First-principles data

Task: estimate the r2SCAN+U result for triclinic Li₃NiAl₂O₆ [P1̄].
Answer: density-of-states mass of conduction electrons 10 m_0, effective density of states for electrons at T = 300 K 8.4e+20 per cm³, energy difference from the first conduction band to the next with the same spin 1.44 eV, m_h 2.5 m_0, density-of-states mass m_d* for holes 3.6 m_0 and effective density of states in the valence band at 300 K 1.7e+20 per cm³

Task: estimate the r2SCAN result for orthorhombic Bi₂ClF₅ [Immm].
Answer: density-of-states mass of conduction electrons 0.72 m_0, effective density of states for electrons at T = 300 K 1.5e+19 per cm³, ΔE to next CB 1.17 eV, m_h 0.96 m_0, density-of-states mass m_d* for holes 1.8 m_0 and effective density of states in the valence band at 300 K 6e+19 per cm³

Q: What does r2SCAN+rVV10 give for rhombohedral TlCeS₂ [R3̄m]?
A: The density-of-states mass of conduction electrons is 10 m_0, the effective density of states for electrons at T = 300 K is 8.1e+20 per cm³, the energy difference from the first conduction band to the next with the same spin is 0.00 eV, the opposite-spin CB edge relative to the overall CB minimum is 0.38 eV, the m_h is 31 m_0 and the density-of-states mass m_d* for holes is 20 m_0.

Q: What does r2SCAN+rVV10 give for rhombohedral PbSnCl₆ [R3̄]?
A: The density-of-states mass of conduction electrons is 3.5 m_0, the effective density of states for electrons at T = 300 K is 1.7e+20 per cm³, the ΔE to next CB is 2.00 eV, the m_h is 2.8 m_0, the density-of-states mass m_d* for holes is 9.9 m_0 and the effective density of states in the valence band at 300 K is 7.8e+20 per cm³.